Calculated properties

AgPt2Zn (space group I-4m2), lattice fixed to that of RhPt2Zn; rev-vdW-DF2; density of states N(E) averaged over approximately EF ± 0.2 eV: 0.555 states/eV per atom; average vF: 4.668 10⁵ m/s